non-crystalline TiO₂ with 4.1 surface OH groups per square nanometer, reaction HfCp(NMe2)3 → Hf(C5H5)(NMe2)2* + NMe2* (HfCp(NMe2)3 = (cyclopentadienyl)tris(dimethylamido)hafnium), 1.46 nm² periodic slab, gas held at 10 Pa by transition-state theory on rev-vdW-DF2//r2SCAN+rVV10 (remark: this method missed its lab check on sticking probabilities; a higher saddle may lie on the way; one patch of a glass that a learned potential made; the adsorbed molecule has a nearly broken bond; with estimated vibrations) -> log10[k(250 °C)/s⁻¹] for the adsorbed precursor state reacting 12.2
amorphous SiO2 with 4.1 OH per nm², reaction O-[C2H6ClSi]* + Ru(EtCp)2 → O-Ru(EtCp)* + [C2H6ClSi]EtCp (Ru(EtCp)2 = bis(ethylcyclopentadienyl)ruthenium) at a full inhibitor layer of dichlorodimethylsilane (bound by SiMe2Cl2 + H* → SiC2H6Cl* + HCl; 2.8 per nm²), 1.45 nm² cell, gas at 10 Pa by transition-state theory on HSE06-D3(BJ)//r2SCAN+rVV10 (remark: not checked against measurements; from a constrained structure, not a true saddle; one patch of a glass that a learned potential made; the slab has a lower form; with estimated vibrations) -> log10[k(250 °C)/s⁻¹] for the adsorbed precursor state reacting -39.0
clean (0001) surface of ruthenium, reaction Hf(NMe2)4 → Hf(NMe2)3* + NMe2* (Hf(NMe2)4 = tetrakis(dimethylamido)hafnium) at a full inhibitor layer of benzenethiol (bound by PhSH → C6H5* + S* + ½ H2; 1.9 per nm²), 1.57 nm² periodic slab, gas held at 10 Pa by transition-state theory on optB88-vdW//r2SCAN+rVV10 (remark: not checked against measurements; an unconfirmed saddle; the inhibitors move aside, over an unknown barrier; with estimated vibrations) -> log10[k(250 °C)/s⁻¹] for the adsorbed precursor state reacting -9.0
non-crystalline Al₂O₃ with 7.2 surface OH groups per square nanometer, reaction MoCl5 → MoCl4* + Cl* at a full inhibitor layer of benzotriazole (bound by benzotriazole + OH* → C6H4N3* + H2O; 3.6 per nm²), 1.11 nm² periodic slab, gas held at 10 Pa by transition-state theory on optB88-vdW//r2SCAN+rVV10 (remark: not checked against measurements; a structure isn't fully relaxed; from a constrained structure, not a true saddle; one patch of a glass that a learned potential made; the slab has a lower form; the top may be a constrained point on the way into the layer; with estimated vibrations) -> log10[k(400 °C)/s⁻¹] for the adsorbed precursor state reacting -17.1
clean (110) surface of tungsten, reaction Hf(NMe2)4 → Hf(NMe2)3* + NMe2* (Hf(NMe2)4 = tetrakis(dimethylamido)hafnium) at a full inhibitor layer of ethanol (bound by EtOH → C2H5O* + ½ H2; 6.7 per nm²), less one molecule per cell,, 1.48 nm² periodic slab, gas held at 10 Pa by transition-state theory on rev-vdW-DF2//r2SCAN+rVV10 (remark: not checked against measurements; from a constrained structure, not a true saddle; its electronic state is in doubt; the reference layer relaxed to a lower form; with estimated vibrations) -> log10[k(250 °C)/s⁻¹] for the adsorbed precursor state reacting -20.9
hydroxylated m-ZrO₂(1̄11) with 4.5 × 10¹⁴ bridging OH/cm², reaction Ru(EtCp)2 → Ru(EtCp)* + EtCp* (Ru(EtCp)2 = bis(ethylcyclopentadienyl)ruthenium), 1.33 nm² periodic slab, gas held at 10 Pa by transition-state theory on ωB97M-V//r2SCAN+rVV10 (remark: r2SCAN+rVV10 missed its lab check on sticking probabilities; the saddle may be that of another motion; with estimated vibrations) -> log10[k(250 °C)/s⁻¹] for the adsorbed precursor state reacting -12.8
amorphous Si₃N₄ with 4.3 NH₂ and 4.3 NH per 100 Å² of surface, reaction Ru(tmm)(CO)3 → Ru(tmm)(CO)2* + CO (Ru(tmm)(CO)3 = tricarbonyl(trimethylenemethane)ruthenium) at a full inhibitor layer of butanoic acid (bound by nPrCOOH + NH2* → C4H7O2* + NH3; 4.3 per nm²), less one molecule per cell,, 1.16 nm² periodic slab, gas held at 10 Pa by transition-state theory on rev-vdW-DF2//r2SCAN+rVV10 (remark: not checked against measurements; its edge-sharing tetrahedra may be unusually reactive; one patch of a glass that a learned potential made; the slab has a lower form; with estimated vibrations) -> log10[k(250 °C)/s⁻¹] for the adsorbed precursor state reacting -8.2
non-crystalline HfO₂ with 6.7 surface OH groups per square nanometer, reaction Hf(NMe2)4 → HfC8H24N4(H)* (in which the surface's O-H bond parts, with what it took from the surface in brackets; Hf(NMe2)4 = tetrakis(dimethylamido)hafnium) at a full inhibitor layer of trimethoxy(phenyl)silane (bound by SiPh(OMe)3 + H* → SiC8H11O2* + CH4O; 2.5 per nm²), less one molecule per cell,, 1.19 nm² periodic slab, gas held at 10 Pa by transition-state theory on ωB97M-V//r2SCAN+rVV10 (remark: not checked against measurements; one patch of a glass that a learned potential made; the reference layer relaxed to a lower form; with estimated vibrations) -> log10[k(250 °C)/s⁻¹] for the adsorbed precursor state reacting 4.7
NH₂/OH/NH-terminated amorphous Si₂N₂O (1.7, 3.4 and 3.4 groups/nm², respectively), reaction O-H* + HfCl4 → O-HfCl3* + HCl at a full inhibitor layer of (dimethylamino)trimethylsilane (bound by SiMe3(NMe2) + H* → SiC3H9* + C2H7N; 2.5 per nm²), 1.18 nm² periodic slab, gas held at 10 Pa by transition-state theory on optB88-vdW//r2SCAN+rVV10 (remark: not checked against measurements; from a constrained structure, not a true saddle; its edge-sharing tetrahedra may be unusually reactive; one patch of a glass that a learned potential made; the slab has a lower form; with estimated vibrations) -> log10[k(250 °C)/s⁻¹] for the adsorbed precursor state reacting -8.6
bare Cu(111), reaction Ru(tmm)(CO)3 → Ru(tmm)(CO)2* + CO* (Ru(tmm)(CO)3 = tricarbonyl(trimethylenemethane)ruthenium) at a full inhibitor layer of ethanethiol (bound by EtSH → C2H5S* + ½ H2; 6.1 per nm²), less one molecule per cell,, 1.48 nm² cell, gas at 10 Pa by transition-state theory on optB88-vdW//r2SCAN+rVV10 (remark: not checked against measurements; a surface atom is drawn up, over an unknown barrier; from a constrained structure, not a true saddle; with estimated vibrations) -> log10[k(250 °C)/s⁻¹] for the adsorbed precursor state reacting 0.9
model of the native oxide film on cobalt, wurtzite CoO(0001) with bridging OH at a surface density of 5.7 nm⁻², reaction Ru(dmbd)(CO)3 → C9H9O3Ru* + H* (by C-H scission; Ru(dmbd)(CO)3 = tricarbonyl(2,3-dimethylbutadiene)ruthenium), 1.40 nm² periodic slab, gas held at 10 Pa by transition-state theory on optB88-vdW//r2SCAN+rVV10 (remark: r2SCAN+rVV10 missed its lab check on sticking probabilities; a lower path may exist; this method nearly closes the oxide's gap; with estimated vibrations) -> log10[k(250 °C)/s⁻¹] for the adsorbed precursor state reacting 2.7
clean (110) surface of molybdenum, reaction [C4H9S]* + MoO2(acac)2 → acac* + [C4H9S]MoO2(acac) (MoO2(acac)2 = bis(acetylacetonato)dioxomolybdenum) at a full inhibitor layer of butanethiol (bound by BuSH → C4H9S* + ½ H2; 5.9 per nm²), 1.54 nm² periodic slab, gas held at 10 Pa by transition-state theory on rev-vdW-DF2//r2SCAN+rVV10 (remark: not checked against measurements; a structure isn't fully relaxed; from a constrained structure, not a true saddle; its electronic state is in doubt; with estimated vibrations) -> log10[k(250 °C)/s⁻¹] for the adsorbed precursor state reacting -58.2
Si0.5Ge0.5(100)-(2×1), with one H on each dimer atom, reaction Ge-H* + SiHCl3 → Ge-SiHCl2* + HCl, 1.22 nm² cell, gas at 10 Pa by transition-state theory on ωB97M-V//r2SCAN+rVV10 (remark: r2SCAN+rVV10 missed its lab check on sticking probabilities; an upper limit; one random arrangement of the alloy; other bonds change too; with estimated vibrations) -> log10[k(250 °C)/s⁻¹] for the adsorbed precursor state reacting -6.0
pristine TiN(100), reaction [C5H7O2]* + HfCl4 → Cl* + [C5H7O2]HfCl3* at a full inhibitor layer of acetylacetone (enol) (bound by Hacac → C5H7O2* + ½ H2; 3.4 per nm²), 1.78 nm² periodic slab, gas held at 10 Pa by transition-state theory on rev-vdW-DF2//r2SCAN+rVV10 (remark: not checked against measurements; an unconfirmed saddle; with estimated vibrations) -> log10[k(250 °C)/s⁻¹] for the adsorbed precursor state reacting 0.1
non-crystalline Ta₂O₅ with 4.7 surface OH groups per square nanometer, reaction Mo(PhEt)2 → Mo(PhEt)* + PhEt (Mo(PhEt)2 = bis(ethylbenzene)molybdenum), 1.27 nm² periodic slab, gas held at 10 Pa by transition-state theory on optB88-vdW//r2SCAN+rVV10 (remark: r2SCAN+rVV10 missed its lab check on sticking probabilities; a lower path may exist; crowded by its periodic images; from a constrained structure, not a true saddle; one patch of a glass that a learned potential made; the slab has a lower form; with estimated vibrations) -> log10[k(250 °C)/s⁻¹] for the adsorbed precursor state reacting -10.3